{"formula": "indium gallium oxide (amorphous, 1 In per 5 Ga)", "case": "O atom (of a hydroxyl; neighbours Ga at 1.85 Å (which has 4 O), In at 2.12 Å (6 O); H at 1.019 Å; 1.02 Å from the defect) at interstitial H (charge +1; as a hydroxyl; nearest metals Ga at 2.4 Å, Ga at 2.5 Å, In at 2.5 Å, Ga at 2.7 Å and Ga at 3.3 Å)", "xc": "LAK with a full core hole on r2SCAN geometries", "remark": "such values missed their lab check; a learned potential made the glass", "shift of the onset of the O K-edge absorption (relative to the same atom without the defect) [eV]": 1.45, "shift of the centroid of the O K-edge absorption (relative to the same atom without the defect) [eV]": 1.31}
{"formula": "indium zinc oxide (amorphous, 2 In per 1 Zn)", "case": "O atom (neighbours Zn at 2.03 Å (which has 4 O), Zn at 2.08 Å (4 O), In at 2.09 Å (5 O), In at 2.17 Å (5 O); 3.36 Å from the defect) at an O vacancy (charge +2; the missing O was bonded to 3 In; nearest metals In at 2.0 Å, In at 2.3 Å, Zn at 3.3 Å, In at 3.3 Å and In at 3.6 Å)", "xc": "r2SCAN with half a core hole", "remark": "such values missed their lab check; a learned potential made the glass; the structure isn't a minimum in HSE06; includes a lasting rearrangement of the glass", "shift of the onset of the O K-edge absorption (relative to the same atom without the defect) [eV]": -0.25, "shift of the centroid of the O K-edge absorption (relative to the same atom without the defect) [eV]": 0.39}